Simulation summary

Ba2PtSe (barium platinum selenide) (P4/mmm, #123) was studied in PBEsol, where its C13 equals 14.09 GPa, its C33 equals 94.38 GPa, its C44 equals 13.85 GPa, its Poisson's ratio ν_H in the Hill approximation equals 0.282, its longitudinal sound velocity v_l (polycrystalline) equals 3.164 km/s and its polycrystalline transverse sound velocity equals 1.744 km/s.
Within HSE06+D3(BJ), Al2HfN2 (aluminum hafnium nitride) (R-3m, #166) is found to have an E_form of -1.08 eV per atom.
Within HSE06, Ba3GaO5 (barium gallium oxide) (I4/mcm, #140) is found to have a V/N of 17.1 Å3/atom.
Within HSE06, InAl3PAs3 (Pmm2, #25) is found to have a calculated band-gap energy of 1.95 eV.
Within r²SCAN, Ta2Hf2MoP5 (tantalum hafnium molybdenum phosphide) (P-6m2, #187) is found to have a ρ(300 K) of 87.5 uOhm cm.
In5As4Sb (Imm2) was studied in HISS, where its CBM effective mass equals 0.04 m_e.
Ba4Hf3O10 (barium hafnium oxide) (I4/mmm, #139) (under 2 GPa pressure) was studied in PBEsol, where its lowest zone-centre optic mode frequency (negative when imaginary) equals 50.38 cm^-1, its ε_∞ (isotropic average) equals 4.632, its isotropically averaged refractive index n(λ → ∞) equals 2.152 and its refractive index difference n_e − n_o equals 0.011.
Within r²SCAN, KSrRhH6 (F-43m) (+3% biaxial strain in the (110) plane, other dimensions held) is found to have a lowest zone-centre optic mode frequency (negative when imaginary) of 102.6 cm^-1, an ε_∞ (isotropic average) of 3.301 and an isotropically averaged refractive index n(λ → ∞) of 1.817.
Within GAM, KNaIn2Si2 (potassium sodium indium silicide) (P4mm, #99) is found to have an E_form of 0.24 eV per atom.
CsRbMg2Sb2 (cesium rubidium magnesium antimonide) (P4mm, #99) was studied in r²SCAN, where its static k value equals 11.0.
Within r²SCAN, Al2S3 (aluminum sulfide) (Imm2, #44) is found to have a V/N of 21.9 Å3/atom.
Within r²SCAN, WHfTiO6 (tungsten hafnium titanium oxide) (P312, #149) is found to have a V/N of 11.2 Å3/atom.